First-principles data

Compound	Space group	Theory	Theoretical band gap Eg [eV]
SnGe3Se3Te	Pm	rev-vdW-DF2	0.47